DFT results

Calculations on tetragonal NaLaTiO4(102) surface in P4/nmm (terminated by Na over O) with r²SCAN yield an outer atoms move out from slab middle (Na) of -0.36 Å.

Calculations on monoclinic CrNbO4(010) surface in C2/m (terminated by CrNbO4 over CrNbO4) with r2SCAN+U yield an outer atoms move out from slab middle (Nb) of -0.11 Å and an outer atoms move out from slab middle (Cr) of -0.04 Å.

Calculations on hexagonal LaSiO3F(10-10) surface in P-62c (terminated by 2 O over 2 La) with r²SCAN yield an outer atoms move out from slab middle (O) of -0.06 Å.

With r2SCAN+U, we obtain for βII-Li2MnSiO4(120) surface (terminated by Li over MnO, O and LiO) an outer atoms move out from slab middle (Li) of -0.13 Å.

With r²SCAN, we obtain for hexagonal Ni2Ta9S6(10-10) surface in P-62m (terminated by a half layer of TaS2 over Ta) an outer atoms move out from slab middle (Ta) of -0.31 Å.

With r²SCAN, we obtain for monoclinic KNdW2O8(110) surface in C2/m (terminated by O over O and KNdO2) an outer atoms move out from slab middle (O) of -0.04 Å.

Calculations on cubic TmNi4Cd(100) surface in F-43m (terminated by a half layer of Cd over 2 Ni) with r²SCAN yield an outer atoms move out from slab middle (Cd) of -0.06 Å.

Calculations on cubic Li2Ca(110) surface in Fd-3m (terminated by a half layer of Li over LiCa) with r²SCAN yield an outer atoms move out from slab middle (Li) of -0.06 Å.

Calculations on monoclinic Ta3As(20-1) surface in C2/c (terminated by Ta over As) with r²SCAN yield an outer atoms move out from slab middle (Ta) of -0.45 Å.

Calculations on the (001) surface of MnC2O4·2H2O in C2/c (ending in 2 O over CH2) with r2SCAN+U+rVV10 yield an outer atoms move out from slab middle (O) of 0.05 Å.

With r²SCAN, we obtain for cubic Sc4C3(100) surface in I-43d (terminated by a half layer of C over 2 Sc) an outer atoms move out from slab middle (C) of -1.48 Å.

With r2SCAN+rVV10, we obtain for orthorhombic BaZnCl4(001) surface in Pbcn (terminated by Cl over Cl and BaZn) an outer atoms move out from slab middle (Cl) of 0.04 Å.